DFT results

Compound, Symmetry, Case, Method, Remark, Result
high-temperature tetragonal NbPO5, -, "neutral Nb vacancy defect, 28-atom cell", PBE, -, largest displacement magnitude among host-lattice atoms 0.255 Å
Li2SrGeS4, I-42m, "Ga substituting for Ge, under +0.8% of biaxial strain in the (001) plane, 1 in 4", LDA, -, lattice parameter a 6.505 Å; c-axis length 7.468 Å; volume change per atom -0.567 %
monoclinic LiNaAg2O2, No. 15, "neutral Ag-on-Na antisite defect, 24-atom cell, from the pure elements", PBE+D3, doubtful: it includes the strain energy of another functional's geometry, energy of formation 1.82 eV
InGaBi2, -, "(001) slab, about 15 Å thick", PBE, -, computed band-gap energy 0.00 eV